First-principles data

Task: estimate the rev-vdW-DF2 result for rhombohedral InAlN$_{2}$ (space group R3m) (lattice fixed to that of GaAlN$_{2}$).
Answer: calculated band gap 1.29 eV
As measured, Al0.5In0.5N (alloy, wurtzite, P63mc) has an optical gap of 2.56 eV (film, sputtered on sapphire, degenerate n-type 10^20-10^21 cm-3, Burstein-Moss shifted).

Q: What does DFT (r2SCAN) give for tetragonal Li$_{2}$PdH$_{4}$ (space group I4/mmm)?
A: The calculated band gap is 1.61 eV.

Q: What does DFT (PBE) give for monoclinic HfSi$_{3}$O$_{8}$ (space group C2)?
A: The calculated band gap is 5.10 eV.

Q: What does DFT (PBEsol) give for shandite-type Pd$_{3}$Pb$_{2}$Se$_{2}$?
A: The calculated band gap is 0.00 eV.

Q: What does PBEsol0 give for TiSnS4 (space group P-3m1) (+1.6% biaxial strain in the (0001) plane)?
A: The calculated band gap is 1.63 eV.

Q: What does GLLB-SC give for a nanosheet of Cu$_{2}$WS$_{4}$ (biaxially strained in plane by +4%)?
A: The calculated band gap is 2.44 eV.

Task: estimate the DFT (r2SCAN) result for AgCuCoSn (space group F-43m) (at 7.5 GPa).
Answer: calculated band gap 0.00 eV

Task: estimate the DFT (PBE) result for tetragonal HfZr$_{2}$NbO$_{8}$ (space group P-4m2) ((001) plane strained biaxially by +1.5%).
Answer: calculated band gap 0.00 eV

Q: What does HSE06@PBE give for tetragonal PtH$_{4}$ (space group I4$_{1}$md) ((001)-plane biaxial strain: +2%, cell clamped out of plane)?
A: The calculated band gap is 3.07 eV.

Task: estimate the DFT (PBEsol) result for trigonal PdNiAg$_{2}$Sn$_{4}$ (space group P-3m1).
Answer: calculated band gap 0.00 eV

Task: estimate the hybrid DFT (HSE06) result for monoclinic Ga$_{2}$AlBN$_{4}$ (space group Cm) (at a pressure of 3 GPa).
Answer: calculated band gap 3.06 eV

Q: What does vdW-DF-cx give for rock-salt PbTe?
A: The calculated band gap is 0.82 eV.
As measured, PbTe (Fm-3m) has a band gap of 0.31 eV (rock salt, 300 K).